First-principles data

Calculations on Ptᵢ in GaAs (charge +1, spin 1/2, about C1 symmetry, nucleus: As with 4 Ga at 2.45 to 2.46 Å, 3.77 Å from the atom with the most spin) with HSE06 hybrid DFT (remark: rough, as it's sensitive to the k-mesh) yield a C_Q(⁷⁵As) of 8.94 MHz and an electric field gradient asymmetry parameter of 0.45.